Calculated properties

- CuInAsO3I [P-1, triclinic]: r²SCAN+rVV10 net magnetic moment 0.00 μB/atom
- Li2V7Si4S16 [P1, triclinic]: r²SCAN+rVV10 net magnetic moment 0.00 μB/atom
- CsMgSc23Hf6Se32S16 [P2/m]: r²SCAN+rVV10 net magnetic moment 0.00 μB/atom
- NaInTe2 [Ibam]: r²SCAN+rVV10 net magnetic moment 0.00 μB/atom